Task: estimate the HSE06 (partly with r2SCAN force constants) + T-matrix result for a Mg_C center in C (space group Fd-3m) (neutral, 2 unpaired electrons) (remark: not checked against measurements; leaves out scattering by the defect's spin or reorientation; rough, as its spin state depends on the k-points; rough, as a distortion around the defect is nearly unstable).
Answer: lowest resonance frequency in phonon scattering from the phase shifts, including broad resonances 3.8 THz